Simulation summary

Crystal; Case; Theory; Remark; Result
elementary step NH3* + Cl* ⟶ NH2* + HCl* on Cl-precovered Rh(111) at 6.0 Cl per nm²; 1.01 nm² cell; harmonic transition-state theory on r²SCAN+rVV10//rev-vdW-DF2; "the same calculation in rev-vdW-DF2 missed its lab check on clean surfaces' barriers; the slab's lower magnetic state isn't used"; "log10 of the forward rate constant in site⁻¹ s⁻¹ at 200 °C and unit coverages -8.4; log10 of the forward rate constant in site⁻¹ s⁻¹ at 300 °C and unit coverages -4.8; log10 of the forward rate constant in site⁻¹ s⁻¹ at 400 °C and unit coverages -2.2; log10 of the backward rate constant in site⁻¹ s⁻¹ at 300 °C and unit coverages 7.3"
ring cleavage of surface-bound cyclo[CCHCHCHCH] to give the open-chain species CHCHCHCHC* on Mo(321); -; harmonic transition-state theory on rev-vdW-DF2; "this method missed its lab check on barriers; the barrier may be far too high, as the path may not begin at the reactant's lowest pose"; "log₁₀ of the forward rate constant kf (s⁻¹) at 200 °C 3.4; log₁₀ of the forward rate constant kf (s⁻¹) at 300 °C 5.1; log₁₀ of the forward rate constant kf (s⁻¹) at 400 °C 6.3; log10 of the reverse rate constant in s⁻¹ at 300 °C -0.6"
bond scission step SiCl3N(C(CH3)(NCH3))(CH3)* → SiCl2N(C(CH3)(NCH3))(CH3)* + Cl* on the Si termination of NiSi2(111); -; harmonic transition-state theory on rev-vdW-DF2; "this method missed its lab check on barriers; a lower, chelated state may have been missed; the saddle is mainly another motion than the bond's breaking"; "log₁₀ of the forward rate constant kf (s⁻¹) at 200 °C 9.4; log₁₀ of the forward rate constant kf (s⁻¹) at 300 °C 9.9; log₁₀ of the forward rate constant kf (s⁻¹) at 400 °C 10.2"
reaction Ru(CH2CHCHCH)(PhEt)* → Ru(PhEt)* + CH2CHCHCH* on Ru(0001); PhEt: ethylbenzene; harmonic transition-state theory on optB88-vdW//rev-vdW-DF2; the same calculation in rev-vdW-DF2 missed its lab check on barriers; "log₁₀ of the forward rate constant kf (s⁻¹) at 200 °C 11.3; log₁₀ of the forward rate constant kf (s⁻¹) at 300 °C 11.6; log₁₀ of the forward rate constant kf (s⁻¹) at 400 °C 11.8; log10 of the backward rate constant in site⁻¹ s⁻¹ at 300 °C and unit coverages 8.5"
reaction Ti(N(CH3)2)3(Cp)* → Ti(N(CH3)2)2(Cp)* + N(CH3)2* on Si-terminated C54-TiSi2(111); -; harmonic transition-state theory on rev-vdW-DF2; this method missed its lab check on barriers; "log₁₀ of the forward rate constant kf (s⁻¹) at 200 °C 5.2; log₁₀ of the forward rate constant kf (s⁻¹) at 300 °C 6.5; log₁₀ of the forward rate constant kf (s⁻¹) at 400 °C 7.4; log10 of the backward rate constant in site⁻¹ s⁻¹ at 300 °C and unit coverages -0.3; log10 of the reaction probability per incident gas molecule at 300 °C -3.8"
reaction O2* → 2 O* on Ni-terminated δ-Ni2Si(100) (axes b < a < c); -; harmonic transition-state theory on RPBE//rev-vdW-DF2; it probably has a faster way to split; "log₁₀ of the forward rate constant kf (s⁻¹) at 200 °C 12.1; log₁₀ of the forward rate constant kf (s⁻¹) at 300 °C 12.3; log₁₀ of the forward rate constant kf (s⁻¹) at 400 °C 12.4; log10 of the backward rate constant in site⁻¹ s⁻¹ at 300 °C and unit coverages -17.5; log10 of the reaction probability per incident gas molecule at 300 °C 0.0"
the reaction SiCl* → Cl* + Si* on Si-terminated IrSi(011) (axes b < a < c); -; harmonic transition-state theory on r²SCAN+rVV10//rev-vdW-DF2; "the same calculation in rev-vdW-DF2 missed its lab check on barriers; the saddle is mainly another motion than the bond's breaking"; "log₁₀ of the forward rate constant kf (s⁻¹) at 200 °C 7.3; log₁₀ of the forward rate constant kf (s⁻¹) at 300 °C 8.2; log₁₀ of the forward rate constant kf (s⁻¹) at 400 °C 8.9; log10 of the backward rate constant in site⁻¹ s⁻¹ at 300 °C and unit coverages 6.0"
H atom transfer from adsorbed SiHCl to the Si-terminated TaSi2(10-12) surface, leaving SiCl*; -; harmonic transition-state theory on rev-vdW-DF2; this method missed its lab check on barriers; "log₁₀ of the forward rate constant kf (s⁻¹) at 200 °C 13.0; log₁₀ of the forward rate constant kf (s⁻¹) at 300 °C 13.1; log₁₀ of the forward rate constant kf (s⁻¹) at 400 °C 13.1; log10 of the backward rate constant in site⁻¹ s⁻¹ at 300 °C and unit coverages 10.6"
SiF2N(CH3)2* → SiFN(CH3)2* + F* on the Si-terminated tetragonal MoSi2(112) surface; -; harmonic transition-state theory on rev-vdW-DF2; this method missed its lab check on barriers; "log₁₀ of the forward rate constant kf (s⁻¹) at 200 °C 5.5; log₁₀ of the forward rate constant kf (s⁻¹) at 300 °C 6.8; log₁₀ of the forward rate constant kf (s⁻¹) at 400 °C 7.8"
W(110) surface reaction step N(CH3)2(s) + CH3OH(s) → HN(CH3)2(s) + CH3O(s), with (s) denoting an adsorbed surface species; -; harmonic transition-state theory on r²SCAN+rVV10//rev-vdW-DF2; the same calculation in rev-vdW-DF2 missed its lab check on barriers; "log10 of the forward rate constant in site⁻¹ s⁻¹ at 200 °C and unit coverages 7.3; log10 of the forward rate constant in site⁻¹ s⁻¹ at 300 °C and unit coverages 8.3; log10 of the forward rate constant in site⁻¹ s⁻¹ at 400 °C and unit coverages 8.9; log10 of the backward rate constant in site⁻¹ s⁻¹ at 300 °C and unit coverages 2.3"
elementary step CN_ads → C_ads + N_ads at the Al-terminated RuAl(100) surface; -; harmonic transition-state theory on rev-vdW-DF2; this method missed its lab check on barriers; "log₁₀ of the forward rate constant kf (s⁻¹) at 200 °C -9.6; log₁₀ of the forward rate constant kf (s⁻¹) at 300 °C -6.0; log₁₀ of the forward rate constant kf (s⁻¹) at 400 °C -3.4; log10 of the backward rate constant in site⁻¹ s⁻¹ at 300 °C and unit coverages 1.6"
the reaction COH* → OH* + C* on Ni/Si-terminated NiSi(010) (axes b < a < c); -; harmonic transition-state theory on r²SCAN+rVV10//rev-vdW-DF2; the same calculation in rev-vdW-DF2 missed its lab check on barriers; "log₁₀ of the forward rate constant kf (s⁻¹) at 200 °C 9.2; log₁₀ of the forward rate constant kf (s⁻¹) at 300 °C 9.8; log₁₀ of the forward rate constant kf (s⁻¹) at 400 °C 10.2; log10 of the backward rate constant in site⁻¹ s⁻¹ at 300 °C and unit coverages -3.3"
reaction Al(CH3CH(CH2)CH3)3* → Al(CH3CH(CH2)CH3)2* + CH3CH(CH2)CH3* on Al-terminated γ-TiAl(110); -; harmonic transition-state theory on RPBE//rev-vdW-DF2; the reactant is unbound in this method, so this means little; "log₁₀ of the forward rate constant kf (s⁻¹) at 200 °C 12.5; log₁₀ of the forward rate constant kf (s⁻¹) at 300 °C 12.6; log₁₀ of the forward rate constant kf (s⁻¹) at 400 °C 12.6"
decomposition of adsorbed Ta(CH3)(NH2)Cl2 to adsorbed Ta(CH3)(NH)Cl2 and adsorbed H on the nitrogen-terminated (10-11) face of ε-TaN; -; harmonic transition-state theory on rev-vdW-DF2; this method missed its lab check on barriers; "log₁₀ of the forward rate constant kf (s⁻¹) at 200 °C 3.8; log₁₀ of the forward rate constant kf (s⁻¹) at 300 °C 5.4; log₁₀ of the forward rate constant kf (s⁻¹) at 400 °C 6.5; log10 of the backward rate constant in site⁻¹ s⁻¹ at 300 °C and unit coverages -6.5"
reaction dmap* + CH3OH* → Hdmap* + CH3O* on Ni(111); Hdmap: 1-dimethylamino-2-propanol, dmap: 1-dimethylamino-2-propoxide; harmonic transition-state theory on optB88-vdW//rev-vdW-DF2; the same calculation in rev-vdW-DF2 missed its lab check on barriers; "log10 of the forward rate constant in site⁻¹ s⁻¹ at 200 °C and unit coverages 8.1; log10 of the forward rate constant in site⁻¹ s⁻¹ at 300 °C and unit coverages 8.7; log10 of the forward rate constant in site⁻¹ s⁻¹ at 400 °C and unit coverages 9.2; log10 of the backward rate constant in site⁻¹ s⁻¹ at 300 °C and unit coverages 10.6"
reaction Ti(CH3)CpCl2* + H* → TiCpCl2* + CH4* on Al-terminated Al3Ti(110); -; harmonic transition-state theory on rev-vdW-DF2; "this method missed its lab check on barriers; the barrier may be far too high, as the path may not begin at the reactant's lowest pose"; "log10 of the forward rate constant in site⁻¹ s⁻¹ at 200 °C and unit coverages 2.4; log10 of the forward rate constant in site⁻¹ s⁻¹ at 300 °C and unit coverages 4.3; log10 of the forward rate constant in site⁻¹ s⁻¹ at 400 °C and unit coverages 5.7; log10 of the backward rate constant in site⁻¹ s⁻¹ at 300 °C and unit coverages -7.5"
elementary step SiFCH3* + * → SiCH3* + F* on Ir(111); -; harmonic transition-state theory on rev-vdW-DF2; this method missed its lab check on barriers; "log₁₀ of the forward rate constant kf (s⁻¹) at 200 °C 1.7; log₁₀ of the forward rate constant kf (s⁻¹) at 300 °C 3.6; log₁₀ of the forward rate constant kf (s⁻¹) at 400 °C 5.0; log10 of the backward rate constant in site⁻¹ s⁻¹ at 300 °C and unit coverages 12.7"
H atom transfer from adsorbed CH3C(CH)NH to the Si-terminated CoSi2(111) surface, leaving CH3C(CH)N*; -; harmonic transition-state theory on rev-vdW-DF2; this method missed its lab check on barriers; "log₁₀ of the forward rate constant kf (s⁻¹) at 200 °C 2.0; log₁₀ of the forward rate constant kf (s⁻¹) at 300 °C 3.9; log₁₀ of the forward rate constant kf (s⁻¹) at 400 °C 5.3; log10 of the backward rate constant in site⁻¹ s⁻¹ at 300 °C and unit coverages 5.6"
Cl atom transfer from adsorbed SiCl2I to the Si-terminated NbSi2(10-12) surface, leaving SiClI*; -; harmonic transition-state theory on rev-vdW-DF2; this method missed its lab check on barriers; "log₁₀ of the forward rate constant kf (s⁻¹) at 200 °C 9.4; log₁₀ of the forward rate constant kf (s⁻¹) at 300 °C 10.0; log₁₀ of the forward rate constant kf (s⁻¹) at 400 °C 10.4; log10 of the backward rate constant in site⁻¹ s⁻¹ at 300 °C and unit coverages 7.4"
reaction dmap* → CH3N(CH3)CH2C(CH3)O* + H* on Cu(111); dmap: 1-dimethylamino-2-propoxide; harmonic transition-state theory on optB88-vdW//rev-vdW-DF2; the same calculation in rev-vdW-DF2 missed its lab check on barriers; "log₁₀ of the forward rate constant kf (s⁻¹) at 200 °C 2.4; log₁₀ of the forward rate constant kf (s⁻¹) at 300 °C 4.4; log₁₀ of the forward rate constant kf (s⁻¹) at 400 °C 5.8; log10 of the backward rate constant in site⁻¹ s⁻¹ at 300 °C and unit coverages 7.9"
decomposition of chemisorbed or physisorbed CHNH to surface-bound HCN and H on Co/Si-terminated CoSi(100); -; harmonic transition-state theory on optB88-vdW//rev-vdW-DF2; the same calculation in rev-vdW-DF2 missed its lab check on barriers; "log₁₀ of the forward rate constant kf (s⁻¹) at 200 °C -2.5; log₁₀ of the forward rate constant kf (s⁻¹) at 300 °C 0.2; log₁₀ of the forward rate constant kf (s⁻¹) at 400 °C 2.1; log10 of the backward rate constant in site⁻¹ s⁻¹ at 300 °C and unit coverages 3.4"
decomposition of chemisorbed or physisorbed Hf(NH2)Br to surface-bound Hf(NH2) and Br on Hf/N-terminated HfN(100); -; harmonic transition-state theory on RPBE//rev-vdW-DF2; the program warned about an electronic state; "log₁₀ of the forward rate constant kf (s⁻¹) at 200 °C 2.3; log₁₀ of the forward rate constant kf (s⁻¹) at 300 °C 4.1; log₁₀ of the forward rate constant kf (s⁻¹) at 400 °C 5.4; log10 of the backward rate constant in site⁻¹ s⁻¹ at 300 °C and unit coverages 10.8"
reaction Ti(N(CH3)2)3(Cp)* + H* → Ti(N(CH3)2)3* + CpH* on N/Ti-terminated TiN(100); -; harmonic transition-state theory on r²SCAN+rVV10//rev-vdW-DF2; "the same calculation in rev-vdW-DF2 missed its lab check on barriers; the path may rise further; a lower path, on which other bonds change too, may exist; only an estimate, as no saddle converged"; "log10 of the forward rate constant in site⁻¹ s⁻¹ at 200 °C and unit coverages -8.6; log10 of the forward rate constant in site⁻¹ s⁻¹ at 300 °C and unit coverages -4.7; log10 of the forward rate constant in site⁻¹ s⁻¹ at 400 °C and unit coverages -1.9; log10 of the backward rate constant in site⁻¹ s⁻¹ at 300 °C and unit coverages -13.2"
Mo(NH2)Cl2* → Mo(NH)Cl2* + H* on the Mo/N-terminated β-Mo2N(001) surface; -; harmonic transition-state theory on RPBE//rev-vdW-DF2; -; "log₁₀ of the forward rate constant kf (s⁻¹) at 200 °C -1.5; log₁₀ of the forward rate constant kf (s⁻¹) at 300 °C 1.2; log₁₀ of the forward rate constant kf (s⁻¹) at 400 °C 3.1; log10 of the backward rate constant in site⁻¹ s⁻¹ at 300 °C and unit coverages 0.0"